First-principles data

Crystal & Symmetry & System & Theory & Calculated smallest direct gap [eV] \\
\hline
monoclinic Rb₄Si₂GeCS₂ & Cm & ε = +2.4% along [100], all other strain components zero & PBEsol+D3(BJ) & 1.194 \\